U2PtC2 (I4/mmm): theory against experiment

### Band gap
| source | value | notes |
|---|---|---|
| measured | 0 eV | tetragonal, a metal, no gap |
| MGGAC | 0.00 eV | calculated |
| DFT-LDA | 0.00 eV | calculated |
| DFT (PBEsol) | 0.00 eV | calculated |
| r²SCAN+rVV10 | 0.00 eV | calculated |
| MVS | 0.00 eV | calculated |
| DFT (r2SCAN) | 0.00 eV | calculated |
| PBEsol+SOC | 0.00 eV | calculated |
| r²SCAN+SOC | 0.00 eV | calculated |
| HISS | 0.00 eV | calculated |
| hybrid DFT (HSE06) | 0.00 eV | calculated |